[ωB97M-V//r²SCAN+rVV10] 5-fold site on the ScF3(100) surface, reaction Sc(OCH3)2* + F* + CH3OH(g) → Sc(OCH3)3* + HF(g) at a top Sc atom (originally bonded to 5 F), 1.62 nm² surface cell (remark: not checked against measurements; a state may be metastable): ΔE of ligand uptake = 0.75 eV
[HSE06-D3(BJ)//r²SCAN+rVV10] fluorinated α-Al2O3(0001), θ(F) = 10.2 nm⁻², reaction AlBr* + F* + SiBr4(g) → AlBr2* + SiFBr3(g) at a top Al atom (originally bonded to 3 F and 3 O), rebuilt surface structure, A_cell = 1.37 nm² (remark: not checked against measurements; the starting site has a lower form; the surface has many rebuilt forms, and lower ones may exist): ΔE of ligand uptake = -0.27 eV
[HSE06-D3(BJ)//r²SCAN+rVV10] alpha-AlF3 (01-12), 5-fold coordinated site, reaction AlCl* + F* + HCl(g) → AlCl2* + HF(g) at a top Al atom (originally bonded to 5 F), 1.92 nm² surface cell (remark: not checked against measurements; a state may be metastable): ΔE of ligand uptake = 0.44 eV
[rev-vdW-DF2//r²SCAN+rVV10] LiF(100) facet, reaction Li* + F* + HI(g) → LiI* + HF(g) at a top Li atom (originally bonded to 5 F), 1.18 nm² surface cell (remark: not checked against measurements): ΔE of ligand uptake = 0.57 eV
[ωB97M-V//r²SCAN+rVV10] LaF3(0001) facet, reaction La(py)* + pyridine(g) → La(py)2* (py = pyridine) at a top La atom (originally bonded to 9 F), 1.33 nm² surface cell (remark: not checked against measurements; a state may be metastable): ΔE of ligand uptake = 0.02 eV
[r²SCAN+rVV10] fluorine-terminated m-HfO2(-111) with a F surface density of 18.3 nm⁻², reaction Hf(acac)* + F* + Hacac(g) → Hf(acac)2* + HF(g) at a top Hf atom (originally bonded to already come out onto the surface, 6.3 Å from its site, and has 6 F), rebuilt surface structure, A_cell = 1.31 nm² (remark: not checked against measurements; the surface has many rebuilt forms, and lower ones may exist; the surface is metastable, as it has a lower form): ΔE of ligand uptake = -0.77 eV
[r²SCAN+rVV10] YF3(010), reaction Y* + NH3(g) → Y(NH3)* at a top Y atom (originally bonded to 8 F), 1.66 nm² cell (remark: not checked against measurements): ΔE of ligand uptake = -1.15 eV
[RPBE//r²SCAN+rVV10] HfF4(100) facet, reaction Hf* + TMEDA(g) → Hf(TMEDA)* (TMEDA = tetramethylethylenediamine) at a top Hf atom (originally bonded to 6 F), 1.52 nm² surface cell (remark: not checked against measurements): ΔE of ligand uptake = 0.87 eV
[rev-vdW-DF2//r²SCAN+rVV10] a-SiO2 with 1.4 free OH/nm², reaction Si* + CH3OH(g) → Si(OCH3)* + H* (on O) at a top Si atom (originally bonded to 4 O), 1.45 nm² surface cell (remark: not checked against measurements; one patch of a glass that a learned potential made; the site is in a strained three-membered ring; the surface is metastable, as it has a lower form): ΔE of ligand uptake = -1.69 eV
[rev-vdW-DF2//r²SCAN+rVV10] fluorinated (010)-oriented beta-phase Ga2O3, fluorine areal density 11.6×10¹⁴ cm⁻², reaction Ga* + F* + SiBr4(g) → GaBr* + SiFBr3(g) at a top Ga atom (originally bonded to 3 F and 2 O), 1.37 nm² surface cell (remark: not checked against measurements; the surface is metastable, as it has a lower form): ΔE of ligand uptake = -1.07 eV
[r²SCAN+rVV10] amorphous HfO2 with 6.7 F/nm², reaction Hf(NMe2)2* + F* + Ga(NMe2)3(g) → Hf(NMe2)3* + GaF(NMe2)2(g) at a top Hf atom (originally bonded to 5 F and 1 O), 1.19 nm² surface cell (remark: not checked against measurements; one patch of a glass that a learned potential made; the surface is metastable, as it has a lower form): ΔE of ligand uptake = 0.63 eV
[ωB97M-V//r²SCAN+rVV10] MgF2(110) facet, reaction Mg(HCOO)* + F* + HCOOH(g) → Mg(HCOO)2* + HF(g) at a top Mg atom (originally bonded to 5 F), 1.58 nm² surface cell (remark: not checked against measurements; a state may be metastable): ΔE of ligand uptake = 0.15 eV
[ωB97M-V//r²SCAN+rVV10] Y2O3(111) (bixbyite, Ia-3, fluorinated surface, 3.1 F/nm²), reaction Y(acac)2* + F* + Hacac(g) → Y(acac)3* + HF(g) at a top Y atom (originally bonded to 3 O and 3 F), 1.94 nm² surface cell (remark: not checked against measurements; a state may be metastable): ΔE of ligand uptake = 0.52 eV
[rev-vdW-DF2//r²SCAN+rVV10] NiCl2(10-14) facet, reaction Ni* + Cl* + C2H6(g) → Ni(C2H5)* + HCl(g) at a top Ni atom (originally bonded to 5 Cl), 1.44 nm² surface cell (remark: not checked against measurements; another spin state is close in energy; its electronic state is in doubt): ΔE of ligand uptake = 2.02 eV
[HSE06-D3(BJ)//r²SCAN+rVV10] β-Si3N4(0001) surface terminated with 6.0 F and 6.0 NH per nm², reaction Si* + F* + SiH4(g) → SiH* + SiH3F(g) at a top Si atom (originally bonded to 3 N and 1 F), 1.50 nm² surface cell (remark: not checked against measurements): ΔE of ligand uptake = 0.37 eV
[ωB97M-V//r²SCAN+rVV10] ZnCl2(100) (δ polymorph), reaction Zn* + THF(g) → Zn(THF)* at a top Zn atom (originally bonded to 4 Cl), 1.82 nm² surface cell (remark: not checked against measurements): ΔE of ligand uptake = -0.76 eV
[ωB97M-V//r²SCAN+rVV10] 5-fold site on the GaF3(01-12) surface, reaction GaI2* + F* + HI(g) → GaI3* + HF(g) at a top Ga atom (originally bonded to 5 F), 2.01 nm² surface cell (remark: not checked against measurements; a state may be metastable): ΔE of ligand uptake = 0.75 eV
[rev-vdW-DF2//r²SCAN+rVV10] LaCl3(10-10) facet, reaction La* + Cl* + HI(g) → LaI* + HCl(g) at a top La atom (originally bonded to 8 Cl), 1.96 nm² surface cell (remark: not checked against measurements): ΔE of ligand uptake = -0.02 eV
[r²SCAN+rVV10] In2O3(111) (bixbyite, Ia-3, fluorinated surface, 3.4 F/nm²), reaction InH* + F* + H2(g) → InH2* + HF(g) at a top In atom (originally bonded to 3 O and 3 F), 1.78 nm² surface cell (remark: not checked against measurements; a state may be metastable): ΔE of ligand uptake = 1.67 eV
[r²SCAN+rVV10] CoCl2(10-14), reaction Co* + Cl* + HNMe2(g) → Co(NMe2)* + HCl(g) at a top Co atom (originally bonded to 5 Cl), 1.49 nm² cell (remark: not checked against measurements): ΔE of ligand uptake = 0.62 eV
[rev-vdW-DF2//r²SCAN+rVV10] AlOF (amorphous), reaction Al(NMe2)* + F* + Ga(NMe2)3(g) → Al(NMe2)2* + GaF(NMe2)2(g) at a top Al atom (originally bonded to 4 F and 2 O), rebuilt surface structure, A_cell = 1.39 nm² (remark: not checked against measurements; one site of one small amorphous model): ΔE of ligand uptake = 0.07 eV
[RPBE//r²SCAN+rVV10] (10-10) surface of fluorinated wurtzite-type ZnO, 11.9 F atoms/nm², reaction Zn(PEt3)* + PEt3(g) → Zn(PEt3)2* at a top Zn atom (originally bonded to 4 F and 1 O), 1.34 nm² surface cell (remark: not checked against measurements; a state may be metastable; crowded by its periodic images; the surface is metastable, as it has a lower form): ΔE of ligand uptake = -0.11 eV
[HSE06-D3(BJ)//r²SCAN+rVV10] HfF4(100) with one added HfF4 unit, reaction Hf(acac)2* + F* + Sn(acac)2(g) → Hf(acac)3* + SnF(acac)(g) at the added Hf atom (originally bonded to 6 F), 1.52 nm² cell (remark: not checked against measurements; a state may be metastable; crowded by its periodic images): ΔE of ligand uptake = -0.53 eV
[RPBE//r²SCAN+rVV10] fluorinated rutile SnO2(110) surface with F coverage of 9.3 nm⁻², reaction Sn* + F* + HCOOH(g) → Sn(HCOO)* + HF(g) at a top Sn atom (originally bonded to 5 O and 1 F), 1.29 nm² surface cell (remark: not checked against measurements; a state may be metastable; sensitive to the slab's thickness): ΔE of ligand uptake = 0.57 eV